Simulation summary

defect-free O site near the interface of a-SiO2 on the β-Ga2O3(-201) surface, 1.0 Å into the β-Ga2O3 from interface 1, total charge +1, reaction: O-H → H on another O, sought towards the channel's middle
functional: r2SCAN + harmonic transition-state theory
remark: one path at one site in one model; only H's modes are counted, with one too many at the saddle; no tunnelling; not checked against measurements
kinetic isotope effect on the forward rate, hydrogen over deuterium (at 125 °C): 1.1
kinetic isotope effect on the forward rate, hydrogen over deuterium (at 400 °C): 1.1
kinetic isotope effect on the reverse rate, hydrogen over deuterium (at 125 °C): 1.2
kinetic isotope effect on the reverse rate, hydrogen over deuterium (at 400 °C): 1.2

Si dangling bond backed by two O and one Si near the SiO2/Si(111) interface, 1.4 Å into the amorphous SiO2 from interface 1, total charge 0, reaction: Si-H → bare Si + H in a nearby bond
functional: r2SCAN + harmonic transition-state theory
remark: one path at one site in one model; only H's modes are counted, with one too many at the saddle; no tunnelling; the same calculation in HSE06 missed its lab check
kinetic isotope effect on the forward rate, hydrogen over deuterium (at 125 °C): 1.3
kinetic isotope effect on the forward rate, hydrogen over deuterium (at 400 °C): 1.1

regular Si-Ge bond near the interface of SiO2 on Ge(001), 0.2 Å into the amorphous SiO2 from interface 2, total charge 0, reaction: Si-Ge + H2O → Si-OH + H-Ge
functional: r2SCAN + harmonic transition-state theory
remark: one path at one site in one model; only H's modes are counted, with one too many at the saddle; no tunnelling; not checked against measurements
kinetic isotope effect on the forward rate, hydrogen over deuterium (at 125 °C): 2.3
kinetic isotope effect on the forward rate, hydrogen over deuterium (at 400 °C): 1.6
kinetic isotope effect on the reverse rate, hydrogen over deuterium (at 125 °C): 1.0
kinetic isotope effect on the reverse rate, hydrogen over deuterium (at 400 °C): 1.0

V_O near the interfaces of SiO2 on polar-terminated Al0.25Ga0.75N, 1.1 Å into the amorphous SiO2 from interface 2, the N face, (000-1), of Al0.25Ga0.75N against SiO2, total charge 0, reaction: Si-Si + a free H atom → Si• + H-Si, or a bridge of H
functional: r2SCAN + harmonic transition-state theory
remark: one path at one site in one model; only H's modes are counted, with one too many at the saddle; no tunnelling; not checked against measurements
kinetic isotope effect on the forward rate, hydrogen over deuterium (at 125 °C): 0.7
kinetic isotope effect on the forward rate, hydrogen over deuterium (at 400 °C): 0.9
kinetic isotope effect on the reverse rate, hydrogen over deuterium (at 125 °C): 2.1
kinetic isotope effect on the reverse rate, hydrogen over deuterium (at 400 °C): 1.4

a regular O atom near the interface of SiO2 on 4H-SiC(1-100), 1.2 Å into the amorphous SiO2 from interface 2, total charge +1, reaction: H in a bond of the channel → H on the interface's O
functional: r2SCAN + harmonic transition-state theory
remark: one path at one site in one model; only H's modes are counted; no tunnelling; not checked against measurements
kinetic isotope effect on the forward rate, hydrogen over deuterium (at 125 °C): 3.0
kinetic isotope effect on the forward rate, hydrogen over deuterium (at 400 °C): 2.0
kinetic isotope effect on the reverse rate, hydrogen over deuterium (at 125 °C): 3.2
kinetic isotope effect on the reverse rate, hydrogen over deuterium (at 400 °C): 2.0

vacant O site near the junction of HfSiO4 with the (001) surface of Si, 0.9 Å into the amorphous HfSiO4 from interface 1, the upper (001) face of Si against HfSiO4, total charge +1, reaction: among the atoms of Si-H-Si, a step that breaks Si-H and forms Si-Si, O-Hf and O-H
functional: r2SCAN + harmonic transition-state theory
remark: one path at one site in one model; a more direct path may be much lower; only H's modes are counted; no tunnelling; not checked against measurements
kinetic isotope effect on the forward rate, hydrogen over deuterium (at 125 °C): 1.8
kinetic isotope effect on the forward rate, hydrogen over deuterium (at 400 °C): 1.6
kinetic isotope effect on the reverse rate, hydrogen over deuterium (at 125 °C): 4.3
kinetic isotope effect on the reverse rate, hydrogen over deuterium (at 400 °C): 2.6

V_O near the interfaces of SiO2 on polar-terminated GaN, 6.1 Å into the amorphous SiO2 from interface 1, the Ga face, (0001), of GaN against SiO2, total charge +1, reaction: Si-H-Si → Si-Si + H on a nearby anion
functional: r2SCAN + harmonic transition-state theory
remark: one path at one site in one model; more than one step, with one saddle converged; only H's modes are counted; no tunnelling; not checked against measurements
kinetic isotope effect on the forward rate, hydrogen over deuterium (at 125 °C): 1.7
kinetic isotope effect on the forward rate, hydrogen over deuterium (at 400 °C): 1.5

an O vacancy near the interface of SiO2 on Si0.5Ge0.5(001) strained to Si, 2.0 Å into the amorphous SiO2 from interface 1, total charge 0, reaction: Si-Si + H2 → Si-H + H-Si
functional: r2SCAN + harmonic transition-state theory
remark: one path at one site in one model; may include a change elsewhere in the stack; only H's modes are counted; no tunnelling; not checked against measurements
kinetic isotope effect on the forward rate, hydrogen over deuterium (at 125 °C): 2.3
kinetic isotope effect on the forward rate, hydrogen over deuterium (at 400 °C): 2.2
kinetic isotope effect on the reverse rate, hydrogen over deuterium (at 125 °C): 2.7
kinetic isotope effect on the reverse rate, hydrogen over deuterium (at 400 °C): 1.9

a Ge dangling bond (backed by two Ge and one Si) near the interface of SiO2 on relaxed Si0.25Ge0.75(001), 0.5 Å into the Si0.25Ge0.75 from interface 2, total charge 0, reaction: Ge• + H2O → Ge-OH + H
functional: r2SCAN + harmonic transition-state theory
remark: one path at one site in one model; the released atom ends up bonded, not free; an end point may not be fully relaxed; more than one step, with one saddle converged; only H's modes are counted; no tunnelling; not checked against measurements
kinetic isotope effect on the forward rate, hydrogen over deuterium (at 125 °C): 6.8
kinetic isotope effect on the forward rate, hydrogen over deuterium (at 400 °C): 3.1

Si₂Ge≡Si• centre near the interface of SiO2 on Si0.75Ge0.25(110) pseudomorphically strained to Si, 0.8 Å into the Si0.75Ge0.25 from interface 2, total charge 0, reaction: Si• + HF → Si-F + H
functional: r2SCAN + harmonic transition-state theory
remark: one path at one site in one model; the released atom ends up bonded, not free; only H's modes are counted; no tunnelling; not checked against measurements
kinetic isotope effect on the forward rate, hydrogen over deuterium (at 125 °C): 6.5
kinetic isotope effect on the forward rate, hydrogen over deuterium (at 400 °C): 3.0
kinetic isotope effect on the reverse rate, hydrogen over deuterium (at 125 °C): 2.2
kinetic isotope effect on the reverse rate, hydrogen over deuterium (at 400 °C): 1.7

DB_As (back bonds to two Ga) near the interface between Al2O3 and (001)-oriented GaAs with As termination, 0.7 Å into the GaAs from interface 1, the upper As-terminated (001) face of GaAs against Al2O3, total charge -1, reaction: As-H + H in a bond of the channel → bare As + H2
functional: r2SCAN + harmonic transition-state theory
remark: one path at one site in one model; the bonds that change differ from those named; the H2 is bound to the site; an end point may not be fully relaxed; more than one step, with one saddle converged; only H's modes are counted, with one too many at the saddle; no tunnelling; not checked against measurements
kinetic isotope effect on the forward rate, hydrogen over deuterium (at 125 °C): 1.3
kinetic isotope effect on the forward rate, hydrogen over deuterium (at 400 °C): 1.1